First-principles data

crystal	case	method	remark	result
O_i in a-InGaZnO4	site with a peroxide configuration at q = 0, O–Zn bonds of 1.95 and 2.06 Å on one O, O–Ga of 1.90 Å and O–In of 2.32 Å on the other	HSE06 (relaxed in HSE06)	a learned potential made the glass; not checked against measurements, and a related check on crystals missed; the RPA puts such levels lower in energy; one site in one model	(0/2−) CTL below the CBM 0.76 eV
Cl on O's site in amorphous In-Ga oxide (In:Ga = 1:1)	at an O site originally bonded to Ga at 1.84 Å, Ga at 1.86 Å, In at 2.08 Å	HISS	a learned potential made the glass; not checked against measurements; one site in one model; the ion has left its site, so it's more like an interstitial near a neutral vacancy; includes a lasting rearrangement of the glass	(+/−) CTL below the CBM -0.87 eV